DFT results

| Crystal | Symmetry | System | Theory | Remark | Result |
|---|---|---|---|---|---|
| polar orthorhombic (Pca21) Hf₀.₅Zr₀.₅O₂ with Sc on 6.25% of the cation sites and compensating vacancies on 1.56% of the O sites | - | (111)-oriented film at -2% biaxial strain, single Hf₁₅Zr₁₅Sc₂O₆₃ special quasirandom structure | r2SCAN+rVV10 | - | calculated density 8.149 g cm⁻³; effective frequency of the polar lattice vibrations 322 cm-1 |
| O vacancy–NH complex near the amorphous SiO₂/amorphous InGaZnO₄ interface (model 2) | - | d_int = 1.3 Å (in a-InGaZnO₄, from interface #2) | DFT-HSE06 | one site in one model; the passivant doesn't stay bonded at the defect; includes a wider rearrangement of the stack; an unsure charge correction; this method missed its lab check | +4/+3 trap level above the valence band edge of amorphous InGaZnO₄ 1.35 eV |
| hexagonal La2O3 | P-3m1 | vacancy of O, charge -1, spin 1/2, on the O site with 6 La at a mean 2.73 Å, about C3v symmetry, nucleus: O with 4 La at 2.35 to 2.45 Å, 4.63 Å from the atom with the most spin, mean of 3 alike | DFT-HSE06 | this charge is never the stable one; the defect's images may have set the spin's place | ¹⁷O isotropic hyperfine coupling constant -1.89 MHz; oxygen-17 anisotropic hyperfine constant b, defined by A∥ = a + 2b -0.21 MHz; nuclear quadrupole coupling constant of ¹⁷O -0.47 MHz; η 0.51; net spin within the atom's Voronoi cell 0.003 electrons |
| acetic acid adsorbed on Si(111), with one H on each top Si atom | - | coverage 0.87 per nm², reacted: C2H5O2 (with H from the surface, on Si) | ωB97M-V//r2SCAN+rVV10 | not checked against measurements; other products may be lower | energy change on reactive adsorption of the gas-phase molecule (negative if exothermic) -1.10 eV |
| InGaZnO₄ (amorphous, low density, 5.53 g/cm³) | - | Ga atom (bonded to 4 O; 2.74 Å from the defect) at interstitial H (charge -1; as a hydroxyl; nearest metals Ga at 2.6 Å, Ga at 2.7 Å, Zn at 2.8 Å, In at 2.9 Å and In at 3.0 Å) | LAK on r2SCAN geometries | such values missed their lab check; a learned potential made the glass; metals trap two of the electrons, and in HSE06 such forms are almost never as stable as charge +1; includes a lasting rearrangement of the glass | ⁷¹Ga C_Q 14.8 MHz |
| anatase TiO2 | I41/amd | Ga on Ti's site | DD-RSH-CAM | this charge state isn't settled | d_min(Ga–O), q = +3 1.83 Å; off-center displacement of Ga (charge state +3) 0.30 Å; d_min(Ga–O), q = +2 1.80 Å; off-center displacement of Ga (charge state +2) 0.56 Å; d_min(Ga–O), q = -1 1.97 Å; off-center displacement of Ga (charge state -1) 0.00 Å |
| dimethylaluminum chloride on clean In₀.₅Ga₀.₅As(110) | - | non-dissociative adsorption, θ = 0.69 nm⁻² | ωB97M-V//r2SCAN+rVV10 | the same calculation in r2SCAN+rVV10 missed its lab check; the alloy is an ordered stand-in; counts from the monomer, though the vapour can be largely dimers | adsorption energy (negative if bound) -1.73 eV |
| hydroxylated monoclinic ZrO2(-111), with 4.5 bridging OH per nm², carrying the product of O-H* + RuO4 → O-RuO3(OH)* | - | H2 adsorbed, cell footprint 1.33 nm² | r2SCAN+rVV10 | - | change in the surface-normal dipole moment per cell on adsorption, positive if its positive end is on the vacuum side 0.03 e Å; zero-point vibrational energy correction to E_ads 0.08 eV; ΔS_ads (harmonic, 250 °C, 1 bar) -86 J/(mol K) |
| polar orthorhombic (Pca21) ZrO2 with Sc on 12.5% of the cation sites and Nb on 12.5% of the cation sites | - | stress-free, one quasi-random Zr24Sc4Nb4O64 cell | r2SCAN+rVV10 | not checked against measurements | K_VRH 195 GPa; Hill-averaged shear modulus 105 GPa |
| clean Ru(0001) | - | Cl atom (in Cl3Si; bonded to Si) of reacted SiCl4 (split into Cl3Si (on Ru) and Cl (on Ru)), 0.99 nm⁻² coverage | RPBE ΔSCF on r2SCAN+rVV10 geometries | not checked against measurements; other products may be lower | ΔBE(Cl 2p3/2) vs. Cl bonded to Si in SiCl₄(g) (adsorbate-free surface work function Φ added) -2.66 eV |
| ligand-exchange pathway from SiF₄ + Zn(C₂H₅)₂ to SiF₃CH₂CH₃ + Zn(C₂H₅)F in the gas phase | - | - | transition-state theory with Eckart tunneling on PBE0-D3(BJ)//ωB97X-D3(BJ) | not checked against measurements | decadic logarithm of the reaction rate constant in cm³ per molecule per second at 100 °C in the high-pressure limit -25.9; decadic logarithm of the reaction rate constant in cm³ per molecule per second at 200 °C in the high-pressure limit -23.5; decadic logarithm of the reaction rate constant in cm³ per molecule per second at 300 °C in the high-pressure limit -22.0; decadic logarithm of the reaction rate constant in cm³ per molecule per second at 400 °C in the high-pressure limit -20.9 |
| gaseous BOBr⁺ | - | doublet, cation of: bromooxoboron | ωB97X-D3(BJ) | - | B partial atomic charge (Hirshfeld) 0.49 e; O partial atomic charge (Hirshfeld) 0.03 e; Br partial atomic charge (Hirshfeld) 0.48 e; B Hirshfeld spin population -0.01; O Hirshfeld spin population 0.75; Br Hirshfeld spin population 0.26 |
| α-quartz silicon dioxide | - | complex of Al replacing Si and Mg replacing Si, charge -1, atom: O with 1 O at 1.51 Å, 1 Al at 1.88 Å and 1 Mg at 1.98 Å, 1.9 Å from the defect | DFT-r2SCAN | - | ground-state q_Bader(O) -0.80 e |
| amorphous Al2O3 with 7.2 OH per nm² | - | reaction O-H* + HfCl4 → O-HfCl3* + HCl at a full inhibitor layer of acetylacetone (enol) (bound by Hacac + OH* → C5H7O2* + H2O; 3.6 per nm²), 1.11 nm² cell | HSE06-D3(BJ)//r2SCAN+rVV10 | not checked against measurements; one patch of a glass that a learned potential made; the slab has a lower form | apparent barrier (transition state vs. separated reactants) 0.71 eV; surface reaction barrier starting from the adsorbed state 2.40 eV; ΔE‡ shift of the TS level by the inhibitor (inhibited − uninhibited, best site on each) 2.59 eV; energy of the adsorbed products relative to the separated reactants 0.48 eV; energy of the separated products relative to the separated reactants 0.30 eV |
| hydrogenated amorphous silicon, with 10% H (modelled as H12Si108) | - | one NH3 molecule | transition-state theory on r2SCAN+rVV10 | not checked against measurements; a learned potential made the glass; may hold only below about 10^-5 Pa; for the intact gas, which may also react with the glass; uncertain by an order of magnitude or more; a real film may be far more permeable; in some cells the gas only turns or shifts at the saddle, or the barrier is only a lower bound for its path, or a lower path may be missing, or the top is approximate, as no saddle converged, or what the saddle joins is unconfirmed, or another electronic state may be lower | base-10 logarithm of the dilute-gas permeability P in mol/(m s Pa) at 25 °C, median across 5 cells -61.3 |
| second transition state in the aqueous cleavage of the Si-N bond of Si(OSiH3)3-NHSiH3 (a cluster model of silicon oxynitride) by water (helped by H3PO4) | - | 3 further explicit waters, etchant at 1 mol/L, associative path; at this point: H transfer | B3LYP-D4/C-PCM | - | Si–N(leaving group) distance 2.017 Å; imaginary frequency magnitude 609 cm-1 |
| 4H-silicon carbide | - | complex of O replacing C and O replacing C, 4H polytype, charge 0, C1 symmetry, atom: the defect's O with the longer distance to its nearest Si, with 3 Si as neighbours | DFT-r2SCAN | - | single-atom spring constant k_max along the stiffest direction with all other atoms clamped 20.0 eV/Å²; intermediate principal value of the onsite force-constant tensor Φ_ii (all other atoms clamped) 14.0 eV/Å²; minimum principal value of the onsite force-constant tensor Φ_ii (all other atoms clamped) 9.60 eV/Å² |
| monoclinic P21/c ZrO₂ co-doped with Sc (9.38%) and V (9.38%) on the cation sublattice | - | stress-free, Zr₂₆Sc₃V₃O₆₄ SQS supercell, one configuration | DFT-PBEsol | not checked against measurements | average high-frequency dielectric constant ε_∞ 5.61 |
| amorphous In-Ga-Zn oxide (In:Ga:Zn = 1:4:1) | - | Zn atom (bonded to 3 O; to 4 O without the defect; 2.54 Å from the defect) at interstitial H (charge -1; as a hydroxyl; nearest metals Ga at 2.4 Å, Zn at 2.5 Å, Zn at 2.5 Å, Ga at 2.8 Å and In at 3.0 Å) | LAK on r2SCAN geometries | such values missed their lab check; a learned potential made the glass; it may ionize in a larger cell; metals trap two of the electrons, and in HSE06 such forms are almost never as stable as charge +1 | nuclear quadrupole coupling constant C_Q of ⁶⁷Zn 14.3 MHz |
| ligand-exchange pathway from SiF₄ + Al(C₂H₅)₃ to SiF₃CH₂CH₃ + Al(C₂H₅)₂F in the gas phase | - | - | r2SCAN-D4//ωB97X-D3(BJ) | not checked against measurements | enthalpy of reaction at 298 K -75.5 kJ mol⁻¹ |
| gaseous RuCl⁻ | - | quintet, anion of: ruthenium monochloride | PBE0-D3(BJ)//ωB97X-D3(BJ) | the triplet is spin-contaminated, so the true gap may differ much | triplet–quintet electronic energy gap, E(triplet) − E(quintet) 0.31 eV |
| Ni₄Sc₃Ge₄ | Immm | r²SCAN geometry, a < b < c setting | DFT-HSE06 | - | v_F (Fermi-surface average) 4.72 ×10⁵ m/s |
| GaN (gallium(III) nitride) | - | N interstitial, overall spin moment 2 μB when the defect charge is +1, 1 μB when it is 0 | HSE06 + one-dimensional multiphonon theory | from an extrapolated curve; other routes probably dominate; such values missed their lab check badly, and real capture can be far faster | direct multiphonon electron capture cross-section at 300 K, charge state +1 8.2e-16 cm²; direct multiphonon electron capture cross-section at 150 K, charge state +1 1.2e-15 cm²; direct multiphonon electron capture cross-section at 450 K, charge state +1 6.7e-16 cm²; nonradiative electron capture coefficient at 300 K, direct multiphonon emission, for a center initially in charge state +1 2.1e-08 cm³/s; activation energy of the electron capture cross-section near 300 K, charge state +1 -0.01 eV |
| Cu₈Cs₃Se₆ | C2/m | crystal structure from r²SCAN, cell edges b, c, a in order of increasing length | r2SCAN + spin-orbit coupling | - | v_F (Fermi-surface average) 2.32 ×10⁵ m/s |
| GaSb | F-43m | B on Ga's site at the antiphase boundary on (110), charge 0, relative to its site in the bulk | PBEsol on rescaled r2SCAN geometries (VASP) | not checked against measurements | site energy ΔE with a coordination shell of 1 Ga and 3 Sb, 1.0 Å from the central plane of the planar defect -0.194 eV; E_site at d = 3.3 Å from the fault center (next to 4 Sb) 0.000 eV |
| defect complex of an oxygen vacancy and an added nitrogen atom near the a-Al₂O₃/a-InGaZn₄O₇ heterointerface | - | d_int = 0.7 Å (in a-Al₂O₃, from interface #1) | DFT-HSE06 | one site in one model; the glass itself may hold the carrier; this method missed its lab check | +1/0 trap level above the valence band edge of amorphous InGaZn₄O₇ 0.44 eV; 0/-1 trap level above the valence band edge of amorphous InGaZn₄O₇ 2.23 eV |
| Ni-terminated NiSi(101) surface, MnP structure type, atomically flat and clean | - | termination whose next layer down is (Si) at a depth of 0.21 Å, minimal surface unit cell | DFT-r2SCAN | - | Δd_12 -86.5 % |
| EtOH adsorbed on hydroxylated bixbyite In2O3(111), with 3.4 bridging OH per nm² | - | non-dissociative adsorption, θ = 0.56 nm⁻² | rev-vdW-DF2//r2SCAN+rVV10 | not checked against measurements | adsorption energy (negative if bound) -1.10 eV |
| amorphous ternary oxide containing indium and gallium in a mole ratio of 2 to 1 | - | O atom (neighbours Ga at 1.90 Å (which has 4 O), In at 2.09 Å (5 O), Ga at 2.15 Å (4 O), In at 2.48 Å (6 O); 2.28 Å from the defect) at an O vacancy (charge +1; the missing O was bonded to 2 In and 2 Ga; nearest metals Ga at 1.8 Å, Ga at 1.9 Å, In at 2.6 Å, In at 2.9 Å and Ga at 3.4 Å) | HSE06 on r2SCAN geometries | a learned potential made the glass; this form is never the stable one in HSE06 | s-orbital spin population in the atom's PAW sphere 0.006 electrons; spin-up minus spin-down p occupancy of the atom's PAW sphere 0.054 electrons |
| a Si dangling bond (backed by three N) near the interface of SiO2 on Si3N4 (model 2) | - | 2.3 Å into the amorphous Si3N4 from interface 1 | HISS | one site in one model; the same calculation in HSE06 missed its lab check | +1/0 trap level above the valence band edge of amorphous Si₃N₄ 1.82 eV; 0/-1 trap level above the valence band edge of amorphous Si₃N₄ 3.33 eV |
| the reaction N2H4* + Cl* → NH2NH* + HCl* on Mo(110) precovered with 8.9 Cl per nm² | - | 1.12 nm² cell | rev-vdW-DF2 | the barrier may be too high, as the path starts above the reactants' lowest state; the layer rearranges into a higher form than its reference, and a lower one may exist | transition-state N–H bond length for the bond being broken 1.32 Å; d(H–Cl) at the transition state for the incipient bond 1.53 Å; ν‡ (magnitude of the imaginary frequency, fixed slab) 479 cm-1; net Bader charge on the adsorbate in the activated complex -0.51 e; E_ZPE(TS) − E_ZPE(IS) -0.20 eV |
| clean w-ZnO(101̄0) | - | reaction Zn* + Al(CH3)3(g) → [1 Al in Zn's place, with 1 CH3 adsorbed]* + Zn(CH3)2(g) at a top Zn atom (originally bonded to 3 O), simulation cell with a 1.34 nm² cross-section parallel to the surface | RPBE//r2SCAN+rVV10 | not checked against measurements | ΔE_conv -2.57 eV |